Computed values

Ba(OH)Br [P63mc]
functional: DFT-r2SCAN
Bader volume averaged over Ba sites: 27.1 Å^3
Bader volume averaged over O sites: 19.9 Å^3
Bader volume averaged over H sites: 3.4 Å^3
Bader volume averaged over Br sites: 43.2 Å^3

YMgInAl [Pmmm, no. 47]
functional: DFT-r2SCAN
spectral width of the hyperbolic regime: 0.00 eV
average interband ε₂ between 800 and 2500 nm: 21

ScHf3Co4 [Pmmm, no. 47]
functional: DFT-r2SCAN
remark: metallic, and in good metals electrons carry most of the heat
bulk-to-shear modulus ratio: 1.73
speed of longitudinal sound waves: 4.85 km/s
transverse speed of sound: 2.77 km/s
Debye sound velocity v_D: 3.08 km/s
Debye temperature θ_D: 365 K
κ_L,min: 0.92 W/(m·K)

Hf2IrIn [P4/mmm, no. 123]
functional: DFT-r2SCAN
reflectivity (450 nm): 48 %
reflectivity (550 nm): 50 %
reflectivity (633 nm): 49 %
reflectivity (650 nm): 50 %

In5Sb [Cmmm, no. 65]
functional: DFT-r2SCAN
nearest-neighbour In–In distance: 3.05 Å
nearest-neighbour bond length d(In–Sb): 3.05 Å

CaLaSbTe [R3m, no. 160]
functional: r2SCAN+rVV10
Ca-site V_zz: 0.119 ×10²¹ V/m²
η_Q(Ca): 0.00
size of the Ca NMR quadrupolar coupling C_Q: 0.118 MHz
highest nuclear quadrupole resonance frequency of calcium: 0.025 MHz
La-site V_zz: 1.22 ×10²¹ V/m²
η_Q(La): 0.00

Ni14RuGe [Amm2, no. 38]
functional: DFT-HSE06
calculated band-gap energy: 0.00 eV

Sr3Ca5Mn8O23 [Pm, no. 6]
functional: r2SCAN+U
formation energy per atom: -2.53 eV per atom

CsAgTc2O8 [C2/m, no. 12]
functional: DFT-HSE06
calculated band-gap energy: 3.35 eV

La4AsP2N [Cmcm, no. 63]
functional: r2SCAN+rVV10
bulk modulus K: 67 GPa

La3YMg2 [P2/m, no. 10]
functional: DFT-r2SCAN
formation energy per atom: -0.06 eV per atom

La6Zn5Si [Cmmm, no. 65]
functional: DFT-r2SCAN
Si-site V_zz: -0.43 ×10²¹ V/m²
η_Q(Si): 0.03

Co3Ni [Pmm2, no. 25]
functional: DFT-r2SCAN
site-resolved magnetic moment (Ni): 0.78 μ_B

Ce6Pt11In14 [C2/m, no. 12]
functional: DFT-r2SCAN
total spin magnetic moment with spin-orbit coupling: 5.72 μB per formula unit

EuMg2 [P6_3/mmc, no. 194]
functional: DFT-r2SCAN
nearest-neighbour Mg–Mg distance: 3.13 Å
nearest-neighbour bond length d(Eu–Mg): 3.64 Å

Sr2Ni2In [C2/c, no. 15]
functional: DFT-r2SCAN
reflectivity (450 nm): 52 %
reflectivity (550 nm): 55 %
reflectivity (633 nm): 59 %
reflectivity (650 nm): 60 %

Y2PdS [Cmcm, no. 63]
functional: DFT-r2SCAN
ħω_p: 3.63 eV
Fermi-surface rms average of v_F: 5.06 ×10⁵ m/s
ρ_0 × λ: 20.5 ×10⁻¹⁶ Ω m²
lowest Drude plasma frequency: 1.71 eV
maximum plasma energy ħω_p: 4.30 eV
ρλ along the most favorable axis: 14.8 ×10⁻¹⁶ Ω m²

Th4Pd10In21 [C2/m, no. 12]
functional: DFT-r2SCAN
formation energy per atom: -0.57 eV per atom

SrAu4In4 [P4_2/nmc, no. 137]
functional: DFT-r2SCAN
spectral width of the hyperbolic regime: 0.00 eV
average interband ε₂ between 800 and 2500 nm: 51

Ca2Pd6BAs [Pmmn]
functional: DFT-r2SCAN
nearest-neighbour bond length d(Pd–B): 2.05 Å
nearest-neighbour bond length d(Pd–As): 2.46 Å
nearest-neighbour bond length d(Ca–Pd): 2.97 Å

CsRbGeSe2S [C2/m, no. 12]
functional: r2SCAN+rVV10
germanium 4p occupation number per atom: 2.2
selenium 4p occupation number per atom: 4.9
band center ε_4p − E_VBM of occupied Se states: -0.98 eV
sulfur 3p occupation number per atom: 4.7
band center ε_3p − E_VBM of occupied S states: -2.39 eV

PaUSbN2 [I4mm, no. 107]
functional: DFT-r2SCAN
size of the N NMR quadrupolar coupling C_Q: 0.287 MHz
highest nuclear quadrupole resonance frequency of nitrogen: 0.243 MHz

C4H10Cl2N10Zn [C2/c]
functional: r2SCAN+rVV10
size of the Cl NMR quadrupolar coupling C_Q: 18.9 MHz
highest nuclear quadrupole resonance frequency of chlorine: 9.46 MHz

Pt3Cu5 [C2/m, no. 12]
functional: DFT-r2SCAN
interband imaginary permittivity ε″ at 3 eV: 11
interband imaginary permittivity ε″ at 5 eV: 4.9